Calculated properties

compound	system	functional	remark	initial-state O 1s core-level binding energy shift relative to the O average in the defect-free film [eV]	initial-state oxygen 1s core-electron binding energy minus that of the same atom without the defect [eV]
indium gallium oxide (amorphous, 2 In per 1 Ga)	O atom (bonded to 2 In and 2 Ga; 3.12 Å from the defect) at an O vacancy holding one H (charge +1; as H on metal; the missing O was bonded to 2 In and 1 Ga; nearest metals Ga at 1.9 Å, In at 2.0 Å, In at 2.1 Å, Ga at 3.4 Å and In at 3.6 Å)	r2SCAN meta-GGA	not checked against measurements; a learned potential made the glass; without the cell's charged background, about 0.2 eV higher per unit of positive charge; with the core hole its sign may differ	-0.45	0.06
amorphous InGaZnO_x (In/Ga/Zn molar ratio 5/1/6)	O atom (bonded to 4 Zn; 3.18 Å from the defect) at an O vacancy (charge 0; the missing O was bonded to 2 In and 2 Zn; nearest metals Zn at 1.7 Å, In at 1.8 Å, In at 2.0 Å, Zn at 2.4 Å and Zn at 3.1 Å)	r2SCAN meta-GGA	not checked against measurements; a learned potential made the glass; with the core hole its sign may differ	0.03	0.04
amorphous InGaZnO4 quenched at 270 K/ps	O atom (neighbours Ga at 1.87 Å (which has 3 O), Zn at 2.04 Å (4 O), In at 2.18 Å (5 O), In at 2.29 Å (6 O); 3.25 Å from the defect) at an O vacancy (charge 0; the missing O was bonded to 1 In and 2 Ga; nearest metals Ga at 1.7 Å, In at 2.0 Å, Ga at 2.1 Å, Ga at 3.0 Å and Zn at 3.3 Å)	r2SCAN meta-GGA	not checked against measurements; a learned potential made the glass; with the core hole its sign may differ	-0.29	-0.40
gallium zinc oxide (amorphous, 2 Ga per 1 Zn)	O atom (bonded to 2 Ga and 1 Zn; 3.06 Å from the defect) at an O vacancy holding two H (charge 0; as two H on metals; the missing O was bonded to 3 Ga; nearest metals Ga at 1.6 Å, Ga at 2.2 Å, Ga at 3.1 Å, Zn at 3.2 Å and Ga at 3.3 Å)	r2SCAN meta-GGA	not checked against measurements; a learned potential made the glass; with the core hole its sign may differ	0.03	0.06